DFT results

## CrB-type YGe (space group Cmcm)
DFT-r2SCAN results
elastic constant (C44): 38.1 GPa
elastic constant (C55): 97.0 GPa
elastic constant (C66): 55.0 GPa

## Tb3MnB7 (space group Cmcm)
DFT-r2SCAN results
elastic constant (C44): 152 GPa
elastic constant (C55): 165 GPa
elastic constant (C66): 155 GPa

## HgAg2GeTe2Se2 (space group C2)
r²SCAN+rVV10 results
elastic constant (C11): 42.6 GPa
elastic constant (C12): 24.0 GPa
elastic constant (C13): 20.6 GPa
elastic constant (C22): 45.1 GPa
elastic constant (C23): 31.6 GPa
elastic constant (C33): 57.8 GPa

## NaTiP2O7 (space group P21/c)
r²SCAN+U results
elastic constant (C46): -17.3 GPa

## La3SbN (space group P4/mbm)
r²SCAN+rVV10 results
elastic constant (C11): 133 GPa
elastic constant (C12): 58.2 GPa
elastic constant (C13): 53.0 GPa
elastic constant (C33): 129 GPa
elastic constant (C44): 34.9 GPa
elastic constant (C66): 45.0 GPa

## NbPd4Cu (space group C2/m)
DFT-r2SCAN results
elastic constant (C11): 245 GPa
elastic constant (C12): 177 GPa
elastic constant (C13): 122 GPa
elastic constant (C22): 250 GPa
elastic constant (C23): 176 GPa
elastic constant (C33): 281 GPa

## intermetallic HfTiAl2 (space group P4/mmm)
DFT-r2SCAN results
elastic constant (C11): 207 GPa
elastic constant (C12): 70.2 GPa
elastic constant (C13): 86.3 GPa
elastic constant (C33): 166 GPa
elastic constant (C44): 115 GPa
elastic constant (C66): 52.7 GPa

## ScCuSrTe2Se (space group Cmcm)
r²SCAN+rVV10 results
elastic constant (C44): 28.4 GPa
elastic constant (C55): 28.2 GPa
elastic constant (C66): 40.8 GPa

## Cs3Sb2(NO3)3F6 (space group C2/c)
DFT-r2SCAN results
elastic constant (C46): 1.9 GPa

## Sr2CaGa2 (space group R-3m)
DFT-r2SCAN results
elastic constant (C11): 48.5 GPa
elastic constant (C12): 32.3 GPa
elastic constant (C13): 9.2 GPa
elastic constant (C33): 66.2 GPa
elastic constant (C44): 14.4 GPa
elastic constant (C14): 0.5 GPa

## intermetallic ZrCoCu (space group Cmcm)
DFT-r2SCAN results
elastic constant (C44): 46.3 GPa
elastic constant (C55): 101 GPa
elastic constant (C66): 60.2 GPa

## TmNiAl (space group P-62m)
DFT-r2SCAN results
elastic constant (C11): 147 GPa
elastic constant (C12): 70.2 GPa
elastic constant (C13): 99.1 GPa
elastic constant (C33): 126 GPa
elastic constant (C44): 67.7 GPa

## zirconium palladium phosphide (Zr3Pd4P3) (space group Pnma)
DFT-r2SCAN results
elastic constant (C44): 92.0 GPa
elastic constant (C55): 71.0 GPa
elastic constant (C66): 94.5 GPa

## intermetallic Sc2CuZn2 (space group C2/m)
DFT-r2SCAN results
elastic constant (C11): 131 GPa
elastic constant (C12): 67.7 GPa
elastic constant (C13): 64.7 GPa
elastic constant (C22): 99.6 GPa
elastic constant (C23): 79.7 GPa
elastic constant (C33): 134 GPa

## intermetallic TiPd8Cu2 (space group C2/m)
DFT-r2SCAN results
elastic constant (C11): 278 GPa
elastic constant (C12): 161 GPa
elastic constant (C13): 107 GPa
elastic constant (C22): 223 GPa
elastic constant (C23): 157 GPa
elastic constant (C33): 287 GPa

## HfVRh6 (space group P4/mmm)
DFT-r2SCAN results
elastic constant (C11): 460 GPa
elastic constant (C12): 116 GPa
elastic constant (C13): 194 GPa
elastic constant (C33): 391 GPa
elastic constant (C44): 186 GPa
elastic constant (C66): 106 GPa

## AgPd2Te4 (space group P2/m)
r²SCAN+rVV10 results
elastic constant (C11): 100 GPa
elastic constant (C12): 46.7 GPa
elastic constant (C13): 47.8 GPa
elastic constant (C22): 118 GPa
elastic constant (C23): 58.5 GPa
elastic constant (C33): 82.3 GPa

## strontium tin nitride (Sr4SnN4) (space group P-1)
DFT-r2SCAN results
elastic constant (C11): 131 GPa
elastic constant (C12): 54.1 GPa
elastic constant (C13): 45.2 GPa
elastic constant (C22): 131 GPa
elastic constant (C23): 56.0 GPa
elastic constant (C33): 106 GPa

## CaNi2O4 (space group I41/amd)
r²SCAN+U results
remark: elastically unstable
elastic constant (C11): 203 GPa
elastic constant (C12): 43.1 GPa
elastic constant (C13): 110 GPa
elastic constant (C33): 173 GPa
elastic constant (C44): 43.0 GPa
elastic constant (C66): -13.6 GPa

## CaB5O8(OH)·H2O (space group P21/c)
r²SCAN+rVV10 results
elastic constant (C46): 9.8 GPa

## calcium vanadium fluoride (CaVF4) (space group I41md)
r²SCAN+U results
elastic constant (C11): 170 GPa
elastic constant (C12): 8.6 GPa
elastic constant (C13): 68.9 GPa
elastic constant (C33): 154 GPa
elastic constant (C44): 26.6 GPa
elastic constant (C66): 4.3 GPa

## manganese chromium tin oxide (MnCr2SnO6) (space group R3)
r²SCAN+U results
elastic constant (C15): 0.3 GPa

## palladium boride (Pd13B2) (space group P-1)
DFT-r2SCAN results
elastic constant (C11): 235 GPa
elastic constant (C12): 140 GPa
elastic constant (C13): 144 GPa
elastic constant (C22): 235 GPa
elastic constant (C23): 147 GPa
elastic constant (C33): 230 GPa

## C20H24CuN18O8 (space group P-1)
r²SCAN+rVV10 results
elastic constant (C45): -1.1 GPa
elastic constant (C46): 1.2 GPa
elastic constant (C56): 1.5 GPa